diamond cubic Si, H-O pair (H_i–O_i), charge -1, Cs symmetry, local vibrational mode: the 2nd highest of 5, an asymmetric Si-O-Si stretch
functional: r2SCAN meta-GGA
change in harmonic vibrational frequency upon ¹⁸O labeling of the ¹⁶O atom of the defect: -47.8 cm-1
²⁸Si→³⁰Si isotope shift of the harmonic frequency for one Si atom 1.60 Å from the defect's O: -6.4 cm-1

cubic Y2O3 [Ia-3], N on the O site, charge -1, C1 symmetry, local vibrational mode: the only one
functional: r2SCAN meta-GGA
remark: its lab check passed, but had no case like this
harmonic wavenumber shift Δν for ¹⁵N-for-¹⁴N substitution at the defect's nitrogen atom: -14.7 cm-1